Computed values

Mg$_{2}$NbGa$_{2}$B$_{4}$ [P$\bar{3}$m1] | r²SCAN | volume 12.3 Å³ per atom